Calculated properties

Crystal & Symmetry & System & Method & Remark & Result \\
\hline
amorphous Al2O3 surface with OH at an areal density of 7.2 nm⁻² & - & surface O atom (bonded to O and 2 Al; 1.9 Å below the adsorbate-free surface's top heavy atom) beside reacted XeF2 (split into Xe (with no bond to the surface) and 2 × F (on Al)), coverage = 0.90/nm2 & r2SCAN ΔSCF on r2SCAN+rVV10 geometries & its lab check passed, but had no case like this; one small patch, and a learned potential made the glass; the surface is metastable, as it has a lower form; other products may be lower & O 1s CLS in the initial-state approximation, relative to the substrate peak 2.58 eV \\
PtAl & #198 & freestanding [100]-oriented nanowire, 1.58 nm in diameter,, 66 atoms/cell, cell formula Al33Pt33, 300 K, I ∥ wire axis, site-projected within atomic spheres & r²SCAN & the k-mesh may miscount a channel & fraction of the ballistic conductance carried by undercoordinated atoms 61.0 % \\
gaseous PdO⁺ & - & quartet, cation of: palladium monoxide & r2SCAN-D4//ωB97X-D3(BJ) & the doublet is spin-contaminated, so the true gap may differ much & electronic energy of the doublet relative to the quartet 0.41 eV \\
Rh(CH2CHCHCH2)(ads) → Rh(CH2CHCHCH)(ads) + H(ads) on the Rh(111) surface & - & - & harmonic transition-state theory on optB88-vdW//rev-vdW-DF2 & the same calculation in rev-vdW-DF2 missed its lab check on barriers & log10(k_f/s⁻¹) at 200 °C 7.9; log10(k_f/s⁻¹) at 300 °C 8.7; log10(k_f/s⁻¹) at 400 °C 9.3; 300 °C reverse rate constant per site at unit coverages, log10(k/s⁻¹) 7.3 \\